Computed values

[GGA-PBEsol] Sr2GaSiP in P21/m: calculated band gap = 0.0 eV
[HSE] In5SiS4 in I4/m, in the unit cell of Sc5SiS4: calculated band gap = 0.0 eV
[GGA-PBEsol] Y2CuAgO4 in P-6m2: calculated band gap = 2.3 eV
[HISS] C28H16S2 in P21/c, P = 1.5 GPa: calculated band gap = 2.6 eV
[rSCAN] VTe2 in P63mc: calculated band gap = 0.0 eV
[DD-r²SCANH] C18H16Cl2N4Pd in P-1, P = 0.5 GPa: calculated band gap = 5.6 eV
[HSE] CoPdAuAgSn4 in Cm: calculated band gap = 0.0 eV
[HSE] Li2Si3O7 in Pbcm, uniaxially strained by +0.8% along [100]: calculated band gap = 7.2 eV
[DD-RSH-CAM] C20H14S2 in P21/c, P = 1 GPa: calculated band gap = 2.5 eV
[PBEsol+D3] ordered Ca3Sn0.5Si0.5O in P4/mmm, -1.2% (110) biaxial strain: calculated band gap = 0.0 eV
[LDA] C2H9N11O8 in C2/c, P = 1.5 GPa: calculated band gap = 2.7 eV
[DD-RSH-CAM+SOC] Pb4SbBr5 in C2/m, in the unit cell of Ba4SbBr5: calculated band gap = 0.6 eV
[HSE06+D3(BJ)] C7H3AtN4 in P21, P = 1.5 GPa: calculated band gap = 3.1 eV
[r²SCAN] ordered Hg0.5Zn0.5Se in P1, Cm-ordered, unlike-pair fraction 58%: calculated band gap = 0.4 eV
[SOGGA11-X] Cd2Hg3ZnS6 in Cm, at 8 GPa: calculated band gap = 3.3 eV
[WC] Hf2Ti2IrCu in P4/mmm: calculated band gap = 0.0 eV